We ran r²SCAN on CaSc2Pt2 [I4/mmm] and found that its absorption of a small sphere in water (400 to 700 nm) is 23 μm²/μm³ and its absorption of a small sphere in water (700 to 1350 nm) is 8.0 μm²/μm³.
When OsTlNa2Br8 [P2/m] is calculated with r2SCAN+rVV10, the electrons per atom (filled shells, Tl 6s) is 1.4, the band centre from the valence band top (filled shells, Tl 6s) is -6.24 eV, the electrons per atom (filled shells, Tl 6p) is 1.3, the electrons per atom (filled shells, Os 5d) is 6.5, the band centre from the valence band top (filled shells, Os 5d) is -2.72 eV and the electrons per atom (filled shells, Br 4p) is 5.3.
When Na2LiCe3S6 [C2/m] is calculated with r²SCAN, the electrons per atom (filled shells, Ce 5d) is 1.7, the electrons per atom (filled shells, Ce 4f) is 1.2, the band centre from the valence band top (filled shells, Ce 4f) is -0.35 eV, the electrons per atom (filled shells, S 3p) is 4.8 and the band centre from the valence band top (filled shells, S 3p) is -3.16 eV.
When GaIn8Ag2 [C2/m] is calculated with r²SCAN, the electrons per atom (filled shells, Ag 4d) is 9.8, the band centre from the Fermi level (filled shells, Ag 4d) is -5.27 eV, the electrons per atom (filled shells, In 5s) is 1.3, the band centre from the Fermi level (filled shells, In 5s) is -4.94 eV, the electrons per atom (filled shells, In 5p) is 1.8 and the band centre from the Fermi level (filled shells, In 5p) is -3.32 eV.
When Zr9C2N4 [P-3c1] is calculated with r²SCAN, the mean Bader charge (Zr) is 1.36 e, the mean Bader charge (C) is -2.24 e and the mean Bader charge (N) is -1.95 e.
When Rh2Te2IBr [Cm] is calculated with r2SCAN+rVV10, the energy above hull is 9 meV/atom, the cohesive energy is 3.74 eV/atom, the density is 6.96 g/cm³ and the formation energy with spin-orbit coupling is -0.462 eV/atom.
When RhSr [P63/mmc] is calculated with r²SCAN, the resistivity times mean free path along worst axis is 132 ×10⁻¹⁶ Ω m².
When BaMgSn6 [P4/mmm] is calculated with r²SCAN, the reflectance (450 nm) is 58 %, the reflectance (550 nm) is 61 %, the reflectance (633 nm) is 59 % and the reflectance (650 nm) is 60 %.
We ran r2SCAN+U on Cr3MgY4O12 [P-1] and found that its bulk over shear modulus is 1.89, its longitudinal sound speed is 7.72 km/s, its transverse sound speed is 4.30 km/s, its mean sound speed is 4.79 km/s, its Debye temperature is 641 K and its minimum lattice thermal conductivity is 1.8 W/(m K).
We ran r²SCAN on BiNaB2O5 [C2] and found that its hole mass (at 14° from c) is 3.1 m_e, its hole mass (along b) is 5.6 m_e and its hole mass (at 14° from the normal to the bc plane) is 6.0 m_e.
We ran r²SCAN on YPtGe2 [Cmcm] and found that its permittivity at 633 nm (ε1) is 0.17 and its permittivity at 633 nm (ε2) is 15.
When ZnCu2CoSc4 [R-3m] is calculated with r2SCAN + spin-orbit coupling, the orbital moments (spins along c, Co) is 0.044 μB and the orbital moments (spins along a, Co) is 0.046 μB.
When CrY3O6 [R-3] is calculated with r2SCAN+U, the mean Bader charge (Y) is 2.21 e, the mean Bader charge (Cr) is 1.86 e and the mean Bader charge (O) is -1.41 e.
When La3Al2VO9 [C2/m] is calculated with r2SCAN+U, the electron mass (along b) is 1.0 m_e and the electron mass (at 20° from [101]) is 3.2 m_e.
When Ga4Au3Ba2Ge [P-4m2] is calculated with r²SCAN, the permittivity at 633 nm (ε1) is -7.1 and the permittivity at 633 nm (ε2) is 18.
When NaH2AsO4·H2O [P212121] is calculated with r2SCAN shifted to the HSE06 gap, the onset of direct absorption at 1 per μm is 6.51 eV, the calculated onset above band gap is 0.37 eV, the onset of direct absorption at 10 per μm is 7.01 eV, the direct absorption at 589 nm is 0.00 per μm and the efficiency of an ideal solar cell 0.5 μm thick by direct absorption is 0.0 %.
We ran r2SCAN+rVV10 shifted to the HSE06 gap on ScAg2Cs3Cl8 [P-3m1] and found that its refractive index at 589 nm (across c) is 1.74 and its refractive index at 589 nm (along c) is 1.80.
When Al6Ga2Cu [Immm] is calculated with r²SCAN, the electrons per atom (filled shells, Al 3p) is 2.0 and the band centre from the Fermi level (filled shells, Al 3p) is -4.33 eV.
When Al12ZnMg16 [I-43m] is calculated with r²SCAN, the field gradient Vzz (Zn) is 0.00 ×10²¹ V/m², the field gradient Vzz (Al) is 0.15 ×10²¹ V/m², the field gradient's asymmetry (Al) is 0.74, the quadrupole coupling size (Al) is 0.541 MHz and the highest NQR line (Al) is 0.149 MHz.
When PdMgCe [P-62m] is calculated with r²SCAN, the mean Bader basin volume (Ce) is 23.8 Å³, the mean Bader basin volume (Mg) is 9.2 Å³ and the mean Bader basin volume (Pd) is 36.8 Å³.
We ran r2SCAN+U on MoCdLiF6 [P-31c] and found that its energy of formation is -2.78 eV/atom.
When Rh2MgSb [Fm-3m] is calculated with r²SCAN, the magnetisation is 0.15 T and the spin polarisation at Fermi level is 2 %.
When SnInF3 [Cm] is calculated with r2SCAN+rVV10, the field gradient Vzz (In) is -10.3 ×10²¹ V/m², the field gradient's asymmetry (In) is 0.45, the quadrupole coupling size (In) is 192 MHz, the highest NQR line (In) is 31.5 MHz, the field gradient Vzz (Sn) is -21.5 ×10²¹ V/m² and the field gradient's asymmetry (Sn) is 0.13.
When Zn2Ca3Si3 [Cmcm] is calculated with r²SCAN, the permittivity at 633 nm (ε1) is 11 and the permittivity at 633 nm (ε2) is 17.